## Mg4P6ON12 (space group I-43m, no. 217), (100) face
DFT (r2SCAN) results
surface energy: 2.2 J/m²

## Ni3Pa (space group P63/mmc, no. 194), (10-10) face, nonmagnetic calculation
DFT (r2SCAN) results
work function: 4.3 eV

## Al3Sc2La3O12 (space group Ia-3d, no. 230)
an optimally tuned hybrid (PBE-based, with a spin-orbit correction) results
calculated excess of the least direct gap over the band gap, by the optimally tuned hybrid: 0.00 eV

## SnZn3Cu4 (space group Im-3m, no. 229)
DFT (r2SCAN) results
redness a* less yellowness b*: -5.0

## ordered NiIn0.5Ga0.5 (space group P63/mmc, no. 194), spin-orbit: if heavy
phonons alone in r²SCAN, at 300 K results
phonon-limited resistivity at 300 K in r2SCAN, with any correction for spin-orbit coupling: 7.01 μΩ cm
mean free path of electrons at 300 K in r2SCAN, with any correction for spin-orbit coupling: 14.3 nm

## ordered CuIn0.5Ga0.5S2 (space group I-42m, no. 121)
DFT (r2SCAN) results
density: 4.60 g/cm³
energy above competing phases: 3 meV/atom
cohesive energy: 3.78 eV/atom

## Mo3Ti4 (space group R-3, no. 148)
DFT (r2SCAN) results
bulk modulus: 167 GPa

## Al4Nb (space group Cmcm, no. 63)
DFT (r2SCAN) results
root-mean-square Fermi velocity: 4.02 10⁵ m/s
plasma frequency along a: 3.11 eV
plasma frequency along b: 3.34 eV
plasma frequency along c: 3.93 eV

## Au2Pd5O8 (space group P21/c, no. 14), (100) face
DFT (r2SCAN) results
surface energy: 1.2 J/m²

## Cu2BaO4 (space group Fmmm, no. 69), temperature: 300
Boltzmann equation in the hybrid HSE06 results
mean lattice thermal conductivity at 300 K by the Boltzmann equation in HSE06: 14.43 W/(m K)
lattice thermal conductivity in its worst direction at 300 K by the Boltzmann equation in HSE06: 3.54 W/(m K)
ratio of the best direction's lattice thermal conductivity to the worst's at 300 K by the Boltzmann equation in HSE06: 9.92
mean width of the phonons, as a share of their frequency, at 300 K by the Boltzmann equation in HSE06: 1.54 %
share of the lattice thermal conductivity that is tunnelling between modes at 300 K by the Boltzmann equation in HSE06: 2.52 %

## AlLiO2 (space group I-42d, no. 122)
DFT (r2SCAN) results
electronic permittivity by r2SCAN: 2.68

## Ta6CaO12 (space group Imm2, no. 44)
DFT (r2SCAN) results
volume: 12 Å³ per atom

## Ruddlesden-Popper ZrBa2O4
hybrid DFT (HSE06) results
calculated least direct gap: 4.79 eV
calculated band gap with spin-orbit coupling: 4.61 eV

## SnGa2In2Te4 (space group C2, no. 5), temperature: 600, bands: hse06, carriers: electrons, doping: 19
strained cells' stresses (r²SCAN+rVV10) results
longitudinal modulus, as AMSET was given it: 54 GPa

## ZnSi2Te (space group I-42d)
HSE06+D3 results
calculated band gap: 0.3 eV

## ZnCo (space group C2221, no. 20), (201) face
DFT (r2SCAN) results
surface energy: 1.8 J/m²

## AlIrSi6 (space group R-3, no. 148)
DFT (r2SCAN) results
volume: 16 Å³ per atom

## CaPt2AuO6 (space group Cmmm)
DFT (r2SCAN) results
volume: 12 Å³ per atom

## (B4P5H20)(BF4) (space group P1), (101) surface
DFT (r2SCAN) results
surface energy: 0.1 J/m²

## As2Se5 (space group Cc, no. 9)
r²SCAN+rVV10 results
density: 4.39 g/cm³
energy above competing phases: 57 meV/atom
cohesive energy: 2.85 eV/atom
measured: As2Se5 (amorphous, glass): density = 4.53 g/cm³

## Cu3Ti (space group Pmmn, no. 59)
DFT (r2SCAN) results
root-mean-square Fermi velocity: 3.25 10⁵ m/s
plasma frequency along a: 4.57 eV
plasma frequency along b: 3.38 eV
plasma frequency along c: 3.13 eV

## AlTaO4 (space group C2/m)
DFT (r2SCAN) results
highest vibration at Γ, without the longitudinal shift: 954 cm⁻¹
scattering efficiency of the strongest Raman line between 120 and 400 cm⁻¹: 30.5 10⁻⁹ per cm and steradian
share of the strongest Raman line between 120 and 400 cm⁻¹ in the spectrum's area: 6 %
scattering efficiency of all the Raman lines between 120 and 400 cm⁻¹, longitudinal ones aside: 106.6 10⁻⁹ per cm and steradian

## TaCoO4 (space group I41md, no. 109)
r²SCAN+U results
bulk modulus: 226 GPa

## InYS2 (space group R-3m, no. 166)
hybrid DFT (HSE06) results
calculated least direct gap: 2.79 eV
density: 4.31 g/cm³
energy above competing phases: 63 meV/atom